Computed values

Formula	Symmetry	Case	Functional	Remark	Result
Be₂CuGaTe₄	I4̄2m	palladium dopant on a copper site (Pd_{Cu}), substitution level 1/4	LDA	doubtful	net spin magnetic moment per cell 0.001 μ_B; highest spin moment of any atom 0.000 μ_B
YZrCu₄Si₄	P4/mmm	iron dopant on a copper site (Fe_{Cu}), Fe doping level: 12.5%	PBEsol	-	density of electronic states g(E) within roughly 0.4 eV on either side of the Fermi level 0.323 states/eV per atom; degree of spin polarisation around EF -10.16 %; highest spin moment of any atom 1.242 μ_B
Rh₂Co	P3̄m1	-	PET-OMat-S (machine-learned potential)	-	ΔHf 0.1 eV atom⁻¹
ordered Ba₀.₅Sr₀.₅GaF₅	C2	-	LDA	doubtful: it includes the strain energy of another functional's geometry	mixing energy relative to SrGaF₅ and BaGaF₅ in the C2/c structure 2.430 meV per atom
TaSe2	-	neutral Se-on-Ta antisite in a sheet, 36-atom cell, Se-rich	r2SCAN	-	E_f 0.5 eV
BaAgAlGe₂	I4̄m2	-	LDA	-	density of electronic states g(E) within roughly 0.4 eV on either side of the Fermi level 0.366 states/eV per atom
Sr₂Pt₃Ga₄Sn	P4̄m2	potassium dopant on a strontium site (K_{Sr}), substitution level 1/8	r2SCAN	-	density of electronic states g(E) within roughly 0.4 eV on either side of the Fermi level 0.437 states/eV per atom
Zr3Pd5	P4/mmm	Au substituting for Pd (site 2 of 3), 1 in 20	HSE06	-	density of electronic states g(E) within roughly 0.4 eV on either side of the Fermi level 0.419 states/eV per atom
(112̄0) SrMg₅P₄ surface	P3̄m1	t_film = 6.3 Å	r2SCAN	-	EA 3.2 eV
Pb2TiNbO6	Fm-3m	Bi substituting for Pb, 1 in 8	HISS	-	density of electronic states g(E) within roughly 0.4 eV on either side of the Fermi level 0.310 states/eV per atom
Ca₂Zn₂In	P4/mbm	-	PBEsol	-	density of electronic states g(E) within roughly 0.4 eV on either side of the Fermi level 0.582 states/eV per atom
In₃N₂As	P3m1	-	OFR2	-	density of electronic states g(E) within roughly 0.4 eV on either side of the Fermi level 0.141 states/eV per atom
HfTa₃Si₂	Fmm2	neutral antisite hafnium on the tantalum sublattice (Hf_{Ta}) (next to 4 Hf, 4 Si and 7 Ta), supercell size: 36 atoms, reference: pure elements	HSE06	doubtful: it includes the strain energy of another functional's geometry	E_f -0.2 eV
L12 VPd₃	-	nickel dopant on a palladium site (Ni_{Pd}), substitution level 1/24	r²SCAN+rVV10	doubtful: the cells may be in different spin or electronic states, so their differences needn't come from the stated change	density of electronic states g(E) within roughly 0.4 eV on either side of the Fermi level 0.928 states/eV per atom; degree of spin polarisation around EF 65.80 %; highest spin moment of any atom 1.839 μ_B
(001) Mn₂Zn₅ surface	C2/c	t_film = 10.2 Å	HSE06	not the ground state	density of electronic states g(E) within roughly 0.2 eV on either side of the Fermi level 0.325 states/eV per atom; degree of spin polarisation around EF -23.04 %; highest spin moment of any atom 4.493 μ_B
wolframite-type ScNbO4	P2/c	Y substituting for Sc, 1 in 4	PBEsol	-	ΔE_sub -0.2 eV
V₆Ir₃Rh	Amm2	-	r2SCAN	-	cell volume per atom 14 Å³ per atom
TlCdInBr₆	-	film, in (112̄0) orientation,, ~10 Å thick, outermost Br replaced by Cl	PBEsol	-	mean nearest-neighbour distance 2.627 Å; thickness d from the bottommost to the topmost atom 10.43 Å; first-neighbor distance from a substitutional site to the film's host atoms 2.399 Å
MgY2Ni	P4/mmm	-	r²SCAN+rVV10	-	density of electronic states g(E) within roughly 0.4 eV on either side of the Fermi level 0.693 states/eV per atom
AuCuSn₂	P3m1	antimony dopant on a tin site (Sb_{Sn}) (site 1 of 8), substitution level 1/24	r²SCAN-L	doubtful: it includes the strain energy of another functional's geometry	ΔE_sub 0.2 eV
ordered Cd₀.₅Zn₀.₅I₂	P4̄m2	bromine dopant on an iodine site (Br_{I}) (next to 2 Cd), substitution level 1/16	r²SCAN+D3(BJ)	-	ΔE_sub -0.3 eV
(110) TaPd surface	P4/mmm	t_film = 5.9 Å	HISS	-	calculated electronic band gap 0.0 eV
CuInSn₂	P4/mmm	neutral copper vacancy (V_{Cu}), supercell size: 32 atoms, reference: pure elements	HSE06	doubtful: it includes the strain energy of another functional's geometry	E_f -0.1 eV
Mg2Cd4S3Se3	P2/m	-	r2SCAN	-	calculated width of the largest electronic gap close to EF 0.419 eV; calculated gap between the highest occupied and lowest unoccupied levels 0.419 eV
(110) ScHfCo₂ surface	P4/mmm	t_film = 4.4 Å	LDA	doubtful: it includes the strain energy of another functional's geometry	γ_surf 2.1 J/m^2
Ba₃SrTa₂O₉	P3̄m1	iridium dopant on a tantalum site (Ir_{Ta}), substitution level 1/4	LC-ωPBE	-	net spin magnetic moment per cell 2 μ_B; highest spin moment of any atom 1.346 μ_B
HfSn₃S₈	Pm	-	PBE0-1/3	-	calculated width of the largest electronic gap close to EF 2.322 eV; calculated gap between the highest occupied and lowest unoccupied levels 2.322 eV
ZrTa2Ir9	P4/mmm	neutral Ir vacancy (site 4 of 4), 24-atom cell	r2SCAN	-	density of electronic states g(E) within roughly 0.4 eV on either side of the Fermi level 0.568 states/eV per atom
TiCu5	F-43m	-	optB88-vdW	-	cell volume per atom 13 Å³ per atom
ordered Ta₀.₇₅Nb₀.₂₅W	Pmmm	-	r²SCAN+SOC	-	density of electronic states g(E) within roughly 0.4 eV on either side of the Fermi level 0.754 states/eV per atom
V₉Se₈	P1	-	BEEF-vdW	doubtful: it includes the strain energy of another functional's geometry	ΔHf -0.6 eV atom⁻¹
InGa₅Te₄S₂	Cm	freestanding sheet, layer count 2	r²SCAN+D3(BJ)	doubtful	VBM depth below vacuum 5.5 eV